Calculated properties

Crystal	Theory	ΔEf [eV/atom]
1T-chromium ditelluride	DFT-r2SCAN	-0.37